cubic perovskite KTO, +1.2% [001]/[110] shear strain; HSE06+BSE; n(589 nm) with excitonic effects 2.348; vs measured: unstrained KTaO3 (cubic, Pm-3m): refractive index = 2.24 (single crystal, at 623 nm)